First-principles data

Calculations on gaseous Si(OMe)3(O2CH) (name: (formato)trimethoxysilane) with binary-encounter-Bethe (BEB) theory on Hartree-Fock orbitals with an ωB97M-V threshold (remark: not checked against measurements) yield a total electron-impact ionization cross section at the peak of 18.7 Å² and an electron energy at the ionization cross section maximum of 90 eV. With binary-encounter-Bethe (BEB) theory on Hartree-Fock orbitals with an ωB97M-V threshold, we obtain for gaseous Ru(CO)(PMe3) (name: carbonyl(trimethylphosphine)ruthenium) (remark: not checked against measurements; Hartree-Fock's electronic state may differ from DFT's; a ground state's spin is unsure) a total electron-impact ionization cross section at the peak of 22.6 Å² and an electron energy at the ionization cross section maximum of 72 eV. With binary-encounter-Bethe (BEB) theory on Hartree-Fock orbitals with an ωB97M-V threshold, we obtain for gaseous InBr3(PMe3) (name: tribromo(trimethylphosphine)indium) (remark: not checked against measurements) a total electron-impact ionization cross section at the peak of 26.7 Å² and an electron energy at the ionization cross section maximum of 68 eV. With binary-encounter-Bethe (BEB) theory on Hartree-Fock orbitals with an ωB97M-V threshold, we obtain for gaseous GaCl(OH)2 (name: chlorodihydroxogallium) (remark: not checked against measurements) a total electron-impact ionization cross section at the peak of 8.74 Å² and an electron energy at the ionization cross section maximum of 88 eV. Calculations on gaseous Nb(NEt2) (name: (diethylamido)niobium) with binary-encounter-Bethe (BEB) theory on Hartree-Fock orbitals with an ωB97M-V threshold (remark: not checked against measurements; Hartree-Fock's electronic state may differ from DFT's) yield a total electron-impact ionization cross section at the peak of 19.3 Å² and an electron energy at the ionization cross section maximum of 68 eV. Calculations on gaseous SiOBr2 (name: dibromooxosilicon) with binary-encounter-Bethe (BEB) theory on Hartree-Fock orbitals with an ωB97M-V threshold (remark: not checked against measurements) yield a total electron-impact ionization cross section at the peak of 10.9 Å² and an electron energy at the ionization cross section maximum of 72 eV. With binary-encounter-Bethe (BEB) theory on Hartree-Fock orbitals with an ωB97M-V threshold, we obtain for gaseous YCl2(NEtMe) (name: dichloro(ethylmethylamido)yttrium) (remark: not checked against measurements; Hartree-Fock's electronic state may differ from DFT's) a total electron-impact ionization cross section at the peak of 20.4 Å² and an electron energy at the ionization cross section maximum of 73 eV. With binary-encounter-Bethe (BEB) theory on Hartree-Fock orbitals with an ωB97M-V threshold, we obtain for gaseous S(NH2)2 (name: diamidosulfur) (remark: not checked against measurements) a total electron-impact ionization cross section at the peak of 8.62 Å² and an electron energy at the ionization cross section maximum of 73 eV. With binary-encounter-Bethe (BEB) theory on Hartree-Fock orbitals with an ωB97M-V threshold, we obtain for gaseous Pd(allyl) (name: (allyl)palladium) (remark: not checked against measurements; Hartree-Fock's electronic state may differ from DFT's) a total electron-impact ionization cross section at the peak of 14.0 Å² and an electron energy at the ionization cross section maximum of 76 eV. With binary-encounter-Bethe (BEB) theory on Hartree-Fock orbitals with an ωB97M-V threshold, we obtain for gaseous SiH3(StBu) (name: (tert-butanethiolato)silane) (remark: not checked against measurements) a total electron-impact ionization cross section at the peak of 18.2 Å² and an electron energy at the ionization cross section maximum of 69 eV. With binary-encounter-Bethe (BEB) theory on Hartree-Fock orbitals with an ωB97M-V threshold, we obtain for gaseous In(NHMe) (name: (methylamido)indium) (remark: not checked against measurements) a total electron-impact ionization cross section at the peak of 10.1 Å² and an electron energy at the ionization cross section maximum of 71 eV. With binary-encounter-Bethe (BEB) theory on Hartree-Fock orbitals with an ωB97M-V threshold, we obtain for gaseous P(SH)3 (name: tris(sulfanyl)phosphine) (remark: not checked against measurements) a total electron-impact ionization cross section at the peak of 15.2 Å² and an electron energy at the ionization cross section maximum of 62 eV. Calculations on gaseous Nb(vinyl)Cl4 (name: tetrachloro(vinyl)niobium) with binary-encounter-Bethe (BEB) theory on Hartree-Fock orbitals with an ωB97M-V threshold (remark: not checked against measurements; Hartree-Fock's electronic state may differ from DFT's) yield a total electron-impact ionization cross section at the peak of 20.1 Å² and an electron energy at the ionization cross section maximum of 73 eV. Calculations on gaseous Mo(C2H4)(CO)4 (name: tetracarbonyl(ethylene)molybdenum) with binary-encounter-Bethe (BEB) theory on Hartree-Fock orbitals with an ωB97M-V threshold (remark: not checked against measurements; Hartree-Fock's electronic state may differ from DFT's) yield a total electron-impact ionization cross section at the peak of 20.5 Å² and an electron energy at the ionization cross section maximum of 85 eV. With binary-encounter-Bethe (BEB) theory on Hartree-Fock orbitals with an ωB97M-V threshold, we obtain for gaseous COBr2 (name: carbonyl bromide) (remark: not checked against measurements) a total electron-impact ionization cross section at the peak of 9.88 Å² and an electron energy at the ionization cross section maximum of 73 eV. With binary-encounter-Bethe (BEB) theory on Hartree-Fock orbitals with an ωB97M-V threshold, we obtain for gaseous Sb(CF3)Cl2 (name: dichloro(trifluoromethyl)antimony) (remark: not checked against measurements) a total electron-impact ionization cross section at the peak of 13.3 Å² and an electron energy at the ionization cross section maximum of 84 eV.